Computed values

Within HSE06+SOC, InAs0.4375P0.5625/In0.3125Al0.4375Ga0.25As on InAs0.4375P0.5625(001) is found to have a conduction band offset (In<sub>0.3125</sub>Al<sub>0.4375</sub>Ga<sub>0.25</sub>As relative to InAs<sub>0.4375</sub>P<sub>0.5625</sub>) of 0.340 eV, a valence band offset (InAs<sub>0.4375</sub>P<sub>0.5625</sub> relative to In<sub>0.3125</sub>Al<sub>0.4375</sub>Ga<sub>0.25</sub>As) of -0.140 eV, a theoretical energy gap of InAs<sub>0.4375</sub>P<sub>0.5625</sub> of 0.876 eV and a theoretical energy gap of In<sub>0.3125</sub>Al<sub>0.4375</sub>Ga<sub>0.25</sub>As of 1.08 eV.
Si<sub>0.34375</sub>Ge<sub>0.53125</sub>Sn<sub>0.125</sub>/germanium (substrate: Si<sub>0.34375</sub>Ge<sub>0.53125</sub>Sn<sub>0.125</sub>(001)) was studied in HSE06+SOC, where its conduction band offset (Ge relative to Si<sub>0.34375</sub>Ge<sub>0.53125</sub>Sn<sub>0.125</sub>) equals 0.00200 eV, its valence band offset (Si<sub>0.34375</sub>Ge<sub>0.53125</sub>Sn<sub>0.125</sub> relative to Ge) equals -0.164 eV, its theoretical energy gap of Si<sub>0.34375</sub>Ge<sub>0.53125</sub>Sn<sub>0.125</sub> equals 0.812 eV and its theoretical energy gap of Ge equals 0.651 eV.
In0.125Al0.875As0.25P0.75/In0.125Al0.125Ga0.75P on GaP(001) was studied in HSE06+SOC, where its conduction band offset (In<sub>0.125</sub>Al<sub>0.125</sub>Ga<sub>0.75</sub>P relative to In<sub>0.125</sub>Al<sub>0.875</sub>As<sub>0.25</sub>P<sub>0.75</sub>) equals 0.407 eV, its valence band offset (In<sub>0.125</sub>Al<sub>0.875</sub>As<sub>0.25</sub>P<sub>0.75</sub> relative to In<sub>0.125</sub>Al<sub>0.125</sub>Ga<sub>0.75</sub>P) equals -0.191 eV, its theoretical energy gap of In<sub>0.125</sub>Al<sub>0.875</sub>As<sub>0.25</sub>P<sub>0.75</sub> equals 1.89 eV and its theoretical energy gap of In<sub>0.125</sub>Al<sub>0.125</sub>Ga<sub>0.75</sub>P equals 2.11 eV.
aluminum antimonide/gallium antimonide (substrate: In<sub>0.875</sub>Ga<sub>0.125</sub>As(110)) was studied in HSE06+SOC, where its conduction band offset (GaSb relative to AlSb) equals -0.0840 eV, its valence band offset (AlSb relative to GaSb) equals -0.419 eV, its theoretical energy gap of AlSb equals 1.18 eV and its theoretical energy gap of GaSb equals 0.672 eV. Measurements on the interface of GaSb with AlSb find a conduction band offset of 0.5 eV (AlSb's edge is the higher, superlattice) and a valence band offset of 0.42 eV (in size, AlSb grown on GaSb).